Formula & Space group & Method & Formation enthalpy [eV per atom] \\
\hline
trigonal RbAg$_{2}$AsS$_{4}$ & P3$_{1}$21 & r2SCAN+rVV10 & -0.5 \\